With r2SCAN meta-GGA, we obtain for ScRh3 [No. 194] a computed band gap of 0.0 eV. Calculations on Fe4Pd4Pt [I4/mmm] with r2SCAN meta-GGA yield an electrons per atom (filled shells, Fe 3d) of 6.5, a band centre from the Fermi level (filled shells, Fe 3d) of -3.57 eV, an electrons per atom (filled shells, Pd 4d) of 9.3, a band centre from the Fermi level (filled shells, Pd 4d) of -3.42 eV, an electrons per atom (filled shells, Pt 5d) of 9.1 and a band centre from the Fermi level (filled shells, Pt 5d) of -3.47 eV. With r²SCAN+U+rVV10, we obtain for Fr3Mn2Cl7 [No. 139] a nearest neighbours (Mn–Cl) of 2.51 Å and a nearest neighbours (Fr–Cl) of 3.55 Å. With r2SCAN meta-GGA, we obtain for BaGa2Si2 [Pnma] an electrons per atom (filled shells, Si 3p) of 3.1 and a band centre from the Fermi level (filled shells, Si 3p) of -3.18 eV. Calculations on Fe2P2O7 (ferrous pyrophosphate) [No. 2] with r²SCAN+U yield a mean Bader basin volume (Fe) of 10.5 Å³, a mean Bader basin volume (P) of 2.7 Å³ and a mean Bader basin volume (O) of 13.8 Å³. With r2SCAN meta-GGA, we obtain for Rb2RuTa3O12 [R-3m] a mean Bader charge (Rb) of 0.92 e, a mean Bader charge (Ru) of 2.45 e, a mean Bader charge (Ta) of 3.06 e and a mean Bader charge (O) of -1.12 e. With r2SCAN meta-GGA, we obtain for cubic antiperovskite Ca3GeO [No. 221] a bulk over shear modulus of 1.16, a longitudinal sound speed of 6.45 km/s, a transverse sound speed of 4.09 km/s, a mean sound speed of 4.49 km/s, a Debye temperature of 486 K and a minimum lattice thermal conductivity of 1.1 W/(m K). Calculations on V3Ni4P4 [No. 6] with r2SCAN meta-GGA yield a states at the Fermi level per eV per atom of its element (V 3d) of 0.78, a states at the Fermi level per eV per atom of its element (Ni 3d) of 0.21 and a states at the Fermi level per eV per atom of its element (P 3p) of 0.071. Calculations on CaMg6NiO8 [No. 123] with r²SCAN+U shifted to the HSE06 gap yield a refractive index at long wavelengths of 1.77, an electronic permittivity of 3.14, a refractive index at 589 nm of 1.79, a birefringence at long wavelengths of 0.024, a birefringence at 589 nm of 0.028 and a Abbe number of 48. Calculations on DyCo4B4 [No. 137] with r2SCAN meta-GGA yield a plasma frequency of 2.20 eV, a rms Fermi velocity of 2.16 ×10⁵ m/s, a resistivity times mean free path of 24.7 ×10⁻¹⁶ Ω m², a lowest plasma frequency of 1.42 eV, a highest plasma frequency of 2.50 eV and a resistivity times mean free path along best axis of 20.1 ×10⁻¹⁶ Ω m². With r²SCAN+U, we obtain for LiNiO2 (lithium nickel oxide) [No. 14] an energy above hull of 4 meV/atom and a density of 4.84 g/cm³. In experiments on LiNiO2 (R-3m), the density is 4.8 g/cm³. With r²SCAN+rVV10, we obtain for Ag5SiTe6 [No. 12] a nearest neighbours (Si–Te) of 2.75 Å and a nearest neighbours (Ag–Te) of 2.77 Å. With HSE06 hybrid DFT, we obtain for Li3Ti3VO8 [No. 12] a sizes of the largest moments within atomic spheres (V) of 2.04 μB and a sizes of the largest moments within atomic spheres (Ti) of 0.55 μB. Calculations on PtSnBi3 [No. 12] with r²SCAN+rVV10 yield a mean Bader basin volume (Pt) of 24.4 Å³, a mean Bader basin volume (Sn) of 26.3 Å³ and a mean Bader basin volume (Bi) of 30.8 Å³. With r2SCAN meta-GGA, we obtain for SrRhF5 [C2/c] a volume of 16 Å³ per atom. Calculations on Li2TlSbCl6 [No. 148] with r²SCAN+rVV10 yield an energy of formation of -1.5 eV per atom.